Calculated properties

- K2CdZrO4 (I-4): LAK (remark: doubtful: it includes the strain energy of another functional's geometry) formation energy from the elements -2.37 eV/atom
- antiperovskite Ti3AlC: r²SCAN (remark: without LO-TO splitting) ω_max(Γ) 693 cm^-1